K4BeBi2 (space group R-3m, no. 166) | DD-RSH-CAM with spin-orbit coupling | calculated Eg^dir − Eg (DD-RSH-CAM) 0.00 eV